Simulation summary

Cu2HgSnTe4 (I-42m); r2SCAN+rVV10; light transmittance τv of a layer of thickness 200 nm under daylight illumination 0.00 %; plasmonic FOM (−Re ε/Im ε) at 555 nm 0.00; optical reflectivity at a wavelength of 555 nm 33 %; variation of reflectance R with polarisation at 555 nm 1 points
Sn2CuSb3 (Cc); r2SCAN+rVV10; light transmittance τv of a layer of thickness 200 nm under daylight illumination 0.00 %; plasmonic FOM (−Re ε/Im ε) at 555 nm 0.00; optical reflectivity at a wavelength of 555 nm 45 %; variation of reflectance R with polarisation at 555 nm 3 points
Sn2Cd2SbAs3 (C2); r2SCAN+rVV10; light transmittance τv of a layer of thickness 200 nm under daylight illumination 0.00 %; plasmonic FOM (−Re ε/Im ε) at 555 nm 0.00; optical reflectivity at a wavelength of 555 nm 36 %; variation of reflectance R with polarisation at 555 nm 4 points